Computed values

[DFT (PBEsol)] monoclinic Cl2CoS2 [C2/m]: lowest Γ-point phonon frequency excluding acoustic modes (imaginary reported as negative) = 42.88 cm⁻¹
[DFT (PBEsol)] cubic Ag2CuMg [Fm-3m]: lowest Γ-point phonon frequency excluding acoustic modes (imaginary reported as negative) = 110.7 cm⁻¹
[SevenNet-l3i5 (machine-learned potential)] tetragonal Cs2I4Te [I4/mmm]: lowest Γ-point phonon frequency excluding acoustic modes (imaginary reported as negative) = 23.91 cm⁻¹
[EAM (force field)] tetragonal AgPd2Ti2 [P4/mbm]: lowest Γ-point phonon frequency excluding acoustic modes (imaginary reported as negative) = -67.96 cm⁻¹
[rVV10] orthorhombic GeSSe3Zr [Cmc2_1]: lowest Γ-point phonon frequency excluding acoustic modes (imaginary reported as negative) = 38.39 cm⁻¹
[MACE-MPA-0 (machine-learned potential)] monoclinic Au6HfPd2 [C2/m]: lowest Γ-point phonon frequency excluding acoustic modes (imaginary reported as negative) = 62.40 cm⁻¹
[SevenNet-l3i5 (machine-learned potential)] rhombohedral AuBa2N [R3m]: lowest Γ-point phonon frequency excluding acoustic modes (imaginary reported as negative) = 53.10 cm⁻¹
[PET-OMat-S (machine-learned potential)] tetragonal GaRu3Ti2 [P4/mmm]: lowest Γ-point phonon frequency excluding acoustic modes (imaginary reported as negative) = 106.5 cm⁻¹
[EAM (force field)] NiAg8 [I4/mmm]: lowest Γ-point phonon frequency excluding acoustic modes (imaginary reported as negative) = 85.40 cm⁻¹
[SevenNet-l3i5 (machine-learned potential)] MgNi6In5 [C2/m]: lowest Γ-point phonon frequency excluding acoustic modes (imaginary reported as negative) = 30.21 cm⁻¹
[PET-MAD-S 1.6 (machine-learned potential)] Cd4HgS3Se2 [R3m]: lowest Γ-point phonon frequency excluding acoustic modes (imaginary reported as negative) = 19.58 cm⁻¹
[PET-OMAD-S (machine-learned potential)] orthorhombic HfN5Sc4 [Immm]: lowest Γ-point phonon frequency excluding acoustic modes (imaginary reported as negative) = 136.7 cm⁻¹